Computed values

Compound & Symmetry & System & Functional & Result \\
\hline
ordered Fe$_2$Ga$_{0.5}$Al$_{0.5}$B$_2$ & Cmmm & - & WC & DOS within ~0.2 eV of E$_F$ 0.492 states/eV per atom; degree of spin polarisation around E$_F$ -10.51 %; maximum local spin moment 1.199 μB \\
ordered In$_{0.75}$Sc$_{0.25}$N & P3m1 & - & r²SCAN & computed min. direct gap 0.924 eV \\
CePtIn & P-62m & +1% biaxial strain in the (0001) plane & PET-OMat-S (machine-learned potential) & volume per atom 23.1 Å³/atom \\
MgCdPI & P3m1 & biaxial ε$_∥$ = -1%, (0001) plane & PBEsol+D3(BJ) & E$_{strain}$ 2.184 meV atom⁻¹; direction-averaged in-plane stress σ$_{ip}$ (positive for tension) -1.298 GPa \\